Simulation summary

| Formula | Space group | System | Functional | Remark | Result |
|---|---|---|---|---|---|
| CH3NCHC(CH2)O* → CH3NCH* + CH2CO* step on the Ni/Si-terminated NiSi(010) slab (bulk axes ordered b < a < c) | - | - | rev-vdW-DF2 | this method missed its lab check | barrier height from the adsorbed reactant to the transition state 1.28 eV |
| 4H-SiC(0001) (top Si atoms each bonded to one H) after replacing 9.2 H/nm² with I | - | removal of one surface atom as SiI4(g), 0.98 nm² cell | rev-vdW-DF2//r²SCAN+rVV10 | not checked against measurements; a rebuilt layer, which a real surface needn't reach; an upper bound; on the hexagonally stacked one of this polytype's two terraces | energy required for removal at the least strongly held site found, any ligands being taken from the surface 1.30 eV |
| MoF6 on F/Mo(321) at an F precoverage of 10.8 atoms/nm² | - | 1.11 nm² cell | optB88-vdW//rev-vdW-DF2 | the same calculation in rev-vdW-DF2 missed its lab check on clean surfaces; it may split as it lands | E_ads (negative if bound) -1.03 eV |
| OH-terminated α-cristobalite SiO2(101) bearing 4.9 single Si–OH groups per square nanometer | - | N atom (in C16H41N4Nb; bonded to 2 C and Nb) of reacted Nb(NtBu)(NEt2)3 (turned into C16H41N4Nb (with H2 from the slab, on O)), coverage 0.61 per nm² | HSE06 ΔSCF on r²SCAN+rVV10 geometries | not checked against measurements; other products may be lower | core-level N 1s binding-energy shift (relative to N bonded to 2 C and Nb in gaseous Nb(NtBu)(NEt2)3, a mean over 3 such atoms) 1.16 eV |
| short-circuited TaN(111)/Hf0.5Zr0.5O2(001)/TaN(111) capacitor with a polar Pca2_1 film and Ta-terminated electrodes | - | 8 cation planes thick, ordered alloy, rock-salt TaN strained to fit the film, abrupt single-domain model, polarization counted from cubic fluorite, with 1/2 O removed and 1/2 F added for each outermost cation at its top interface | PBEsol on r²SCAN+rVV10 geometries | not checked against measurements; an electrode reconstructed | ΦBn(P↑) − ΦBn(P↓), averaged over both interfaces -0.24 eV; energy of the up-polarized state relative to the down-polarized state -0.28 J/m^2 |
| second transition state in the aqueous cleavage of the Si-O bond of Si(OH)3-OSi(NH2)3 (a cluster model of silicon oxynitride) by HF | - | 3 further explicit waters, etchant at 1 mol/L, associative path; at this point: Si-O breaks | B3LYP-D4/C-PCM | - | Si(central)–O(leaving) bond length 2.386 angstrom; abs(ν_imag) 87 1/cm |
| GaP | F-43m | recoiling P atom, bonded to 4 Ga, 144-atom cell at 0 K, kicked about 3° off [-1-1-1], 3° from pointing at a bonded neighbour, on a line that passes 0.1 Å from the Ga atom 2.4 Å ahead | r²SCAN molecular dynamics | not checked against measurements | stored energy E_stored of the relaxed displacement damage from a primary knock-on atom of 14.3 eV 6.43 eV |
| amorphous HfO2 on amorphous InGaZn4O7 | - | O atom (bonded to 3 Hf at 2.03 to 2.19 Å; 3.1 Å from the defect's centre; 3.4 Å into the amorphous HfO2 from the interface) at an O vacancy with added H (charge +3; 5.1 Å into the amorphous HfO2 from the interface) in a stack | HSE06 ΔSCF | atoms' shifts narrowly missed their lab check; one small model of the interface; includes a wider rearrangement of the stack; atoms move off their sites; the passivant doesn't stay bonded at the defect; the defect has rebonded away from its first site | O 1s binding energy shift with respect to the same atom without the defect 0.96 eV |
| amorphous InGaZnO4 cooled from the melt at 3 K/ps | - | O atom (bonded to 3 In; 2.90 Å from the defect) at an O vacancy with one H 2.3 Å away (charge -1; as H on metal; the missing O was bonded to 2 In and 1 Ga; the metals nearest to the vacant site are Ga at 1.4 Å, In at 1.8 Å, In at 2.2 Å, Ga at 3.3 Å and Zn at 3.5 Å) | HSE06 on r²SCAN geometries | such values missed their lab check; a learned potential made the glass; metals trap two of the electrons, and in HSE06 such forms are almost never as stable as charge +1 | electric quadrupole coupling constant C_Q of the O-17 nucleus 5.08 MHz |
| Au | Fm-3m | bound vacancy–fluorine pair, F next to 12 Au | r2SCAN | not checked against measurements; it has a very soft mode at the vacancy, so its vibrations are rough | vacancy trapping energy of interstitial fluorine with zero-point correction (positive when trapping is favorable) 1.38 eV |
| amorphous HfO2 with 6.7 OH per nm² | - | loss peak (mostly the O-H stretch of OH bonded to two Hf) in the infrared difference spectrum (after less before, reacting groups only, field normal to the surface, 20 cm-1 line width) of the step O-H* + HfCl4 → O-HfCl3* + HCl, 1.2 nm² cell | r²SCAN+rVV10 | such values missed their lab check in r2SCAN+rVV10; one small patch, and a learned potential made the glass; the product may have lower forms | harmonic vibrational wavenumber ν̃ 3816 1/cm |
| the reaction Rh(MeCp)(chd)* + O* → Rh(MeCp)* + cyclo[CH(O)CHCH2CH2CHCH]* on Rh(100) | - | chd: 1,3-cyclohexadiene | RPBE//rev-vdW-DF2 | an adsorbed state has a lower form, perhaps behind a barrier; the path may rise further; only an estimate, as no saddle converged | activation barrier with respect to the separately adsorbed reactants 1.00 eV |